Calculated properties

formula; symmetry; case; expt.; theory; remark; result
Sc4GaC2Bi; P-6m2; cell parameters taken from Sc4GaC2Sb; -; PET-OMat-S (machine-learned potential); -; "elastic constant C44 52.52 GPa; Poisson's ratio (Hill average) 0.234; longitudinal speed of sound in a polycrystal 5.638 km/s; transverse speed of sound in a polycrystal 3.321 km/s; elastic Debye temperature 419.8 K"
Cu8SF6; R-3; -; -; PET-MAD-S 1.6+D3(BJ) (machine-learned potential); doubtful: it relaxed to a cell whose proportions differ from the given one's by over 8%; "elastic constant C44 15.81 GPa; Poisson's ratio (Hill average) 0.407; longitudinal speed of sound in a polycrystal 3.376 km/s; transverse speed of sound in a polycrystal 1.337 km/s; elastic Debye temperature 197.4 K"
ScAgLiAl; F-43m; -; -; BEEF-vdW; -; "elastic constant C44 71.48 GPa; Poisson's ratio (Hill average) 0.245; longitudinal speed of sound in a polycrystal 5.408 km/s; transverse speed of sound in a polycrystal 3.145 km/s; elastic Debye temperature 401.9 K"
HfTa2SiC4; P3m1; -; -; PET-MAD-S 1.6 (machine-learned potential); -; "elastic constant C44 87.14 GPa; Poisson's ratio (Hill average) 0.305; longitudinal speed of sound in a polycrystal 5.730 km/s; transverse speed of sound in a polycrystal 3.034 km/s; elastic Debye temperature 423.2 K"
Sc-Ni-Zn compound Sc3NiZn2; P4/mmm; -; -; PET-OMat-S (machine-learned potential); -; "elastic constant C44 49.19 GPa; Poisson's ratio (Hill average) 0.291; longitudinal speed of sound in a polycrystal 5.119 km/s; transverse speed of sound in a polycrystal 2.778 km/s; elastic Debye temperature 353.5 K"
calcium lanthanum manganese oxide CaLa2MnO6; R-3; -; -; r2SCAN; -; "elastic constant C44 47.30 GPa; largest spin moment on one atom 2.638 μB; Poisson's ratio (Hill average) 0.328; longitudinal speed of sound in a polycrystal 5.955 km/s; transverse speed of sound in a polycrystal 3.011 km/s; elastic Debye temperature 427.3 K"
In2Ga3N5; R3m; -; -; PET-MAD-S 1.6 (machine-learned potential); -; "elastic constant C44 63.19 GPa; Poisson's ratio (Hill average) 0.294; Vickers hardness (empirical estimate) 11.75 GPa; longitudinal speed of sound in a polycrystal 6.411 km/s; transverse speed of sound in a polycrystal 3.464 km/s; elastic Debye temperature 489.2 K"
Ge2OF2; P42/nmc; -; -; SevenNet-l3i5 (machine-learned potential); doubtful: it relaxed to a cell whose proportions differ from the given one's by over 8%; "elastic constant C44 4.38 GPa; Poisson's ratio (Hill average) 0.274; longitudinal speed of sound in a polycrystal 2.848 km/s; transverse speed of sound in a polycrystal 1.590 km/s; elastic Debye temperature 201.6 K"
Cd2Zn6S5Te3; P3m1; -; -; PET-MAD-S 1.6 (machine-learned potential); -; "elastic constant C44 20.21 GPa; Poisson's ratio (Hill average) 0.316; longitudinal speed of sound in a polycrystal 4.232 km/s; transverse speed of sound in a polycrystal 2.197 km/s; elastic Debye temperature 253.0 K"
Ba-Sr-Zn-Sn compound BaSrZn2Sn2; P-3m1; -; -; MACE-MPA-0 (machine-learned potential); -; "elastic constant C44 26.20 GPa; Poisson's ratio (Hill average) 0.239; longitudinal speed of sound in a polycrystal 3.346 km/s; transverse speed of sound in a polycrystal 1.960 km/s; elastic Debye temperature 208.1 K"
Ta2Ir3Co3; P-6m2; -; -; PET-OMat-S (machine-learned potential); -; "elastic constant C44 106.3 GPa; Poisson's ratio (Hill average) 0.287; longitudinal speed of sound in a polycrystal 5.093 km/s; transverse speed of sound in a polycrystal 2.785 km/s; elastic Debye temperature 385.6 K"
scandium bismuth sulfide Sc5Bi4S; I4/mmm; -; -; PET-OMat-S (machine-learned potential); -; "elastic constant C44 19.50 GPa; Poisson's ratio (Hill average) 0.292; longitudinal speed of sound in a polycrystal 3.709 km/s; transverse speed of sound in a polycrystal 2.010 km/s; elastic Debye temperature 226.3 K"
Ni-Fe compound Ni3Fe; I4/mmm; cell parameters taken from Ni3Al; unstrained Ni3Fe (phase not stated): Debye temperature 400 K (calorimetric, approximate value, specific heat); CHGNet 0.3.0 (machine-learned potential); -; "elastic constant C44 63.22 GPa; Poisson's ratio (Hill average) 0.366; longitudinal speed of sound in a polycrystal 4.630 km/s; transverse speed of sound in a polycrystal 2.126 km/s; elastic Debye temperature 318.4 K"
Hg6TeS5; P31m; -; -; r2SCAN; -; "elastic constant C44 11.80 GPa; Poisson's ratio (Hill average) 0.380; longitudinal speed of sound in a polycrystal 3.115 km/s; transverse speed of sound in a polycrystal 1.371 km/s; elastic Debye temperature 152.4 K"
Al2SSe2; I41md; -; -; SevenNet-0 (machine-learned potential); -; "elastic constant C44 13.44 GPa; Poisson's ratio (Hill average) 0.298; longitudinal speed of sound in a polycrystal 3.742 km/s; transverse speed of sound in a polycrystal 2.006 km/s; elastic Debye temperature 219.9 K"
Zr6CO2; P-31m; -; -; PET-MAD-S 1.6 (machine-learned potential); -; "elastic constant C44 66.91 GPa; Poisson's ratio (Hill average) 0.298; longitudinal speed of sound in a polycrystal 5.818 km/s; transverse speed of sound in a polycrystal 3.118 km/s; elastic Debye temperature 409.4 K"
Mn-Al compound Mn5Al2; R-3m; -; -; SevenNet-0 (machine-learned potential); -; "elastic constant C44 47.48 GPa; Poisson's ratio (Hill average) 0.307; longitudinal speed of sound in a polycrystal 5.426 km/s; transverse speed of sound in a polycrystal 2.862 km/s; elastic Debye temperature 417.6 K"
Sr-Mg-Ag-Bi compound Sr3Mg2Ag2Bi4; P-3m1; -; -; PBEsol; -; "elastic constant C44 23.81 GPa; Poisson's ratio (Hill average) 0.251; longitudinal speed of sound in a polycrystal 3.229 km/s; transverse speed of sound in a polycrystal 1.862 km/s; elastic Debye temperature 197.7 K"
Mn-Fe-Ni compound Mn3Fe2Ni2; R3m; -; -; MEAM (force field); -; "elastic constant C44 42.92 GPa; Poisson's ratio (Hill average) 0.351"
iron aluminum silicide Fe3Al2Si; P-3m1; -; -; SevenNet-l3i5 (machine-learned potential); -; "elastic constant C44 96.98 GPa; Poisson's ratio (Hill average) 0.292; longitudinal speed of sound in a polycrystal 7.846 km/s; transverse speed of sound in a polycrystal 4.251 km/s; elastic Debye temperature 630.7 K"
Ti-Pt-Al compound TiPt2Al; P4/mmm; -; -; HSE06; doubtful: differences from other cells or methods may come from unequal k-meshes, smearings or other settings; elastic constant C44 114.4 GPa
Au3InSn3; R-3; -; -; PET-OMat-S (machine-learned potential); -; "elastic constant C44 2.54 GPa; Poisson's ratio (Hill average) 0.455; longitudinal speed of sound in a polycrystal 2.384 km/s; transverse speed of sound in a polycrystal 0.687 km/s; elastic Debye temperature 78.82 K"
titanium ruthenium oxide TiRuO3; R-3m; -; -; PET-OMat-S (machine-learned potential); -; "elastic constant C44 52.76 GPa; Poisson's ratio (Hill average) 0.446; longitudinal speed of sound in a polycrystal 5.830 km/s; transverse speed of sound in a polycrystal 1.826 km/s; elastic Debye temperature 276.6 K"
Ga5InP4Sb2; P3m1; -; -; PET-OMAD-S (machine-learned potential); -; "elastic constant C44 23.73 GPa; Poisson's ratio (Hill average) 0.296; Vickers hardness (empirical estimate) 4.551 GPa; longitudinal speed of sound in a polycrystal 4.619 km/s; transverse speed of sound in a polycrystal 2.487 km/s; elastic Debye temperature 288.2 K"